Simulation summary

Crystal & Symmetry & System & Functional & Mean atomic volume [Å³ per atom] \\
\hline
ZrUN$_{2}$ & R-3m & - & r2SCAN+rVV10 & 13.2 \\
PtTa$_{5}$ & C2/m & - & r2SCAN & 17.4 \\
ScMo2O6 & P21/c & - & r2SCAN+rVV10 & 11.3 \\
Bi$_{3}$Hf$_{4}$Sb & P4mm & spin polarization neglected & r2SCAN+rVV10 & 24.9 \\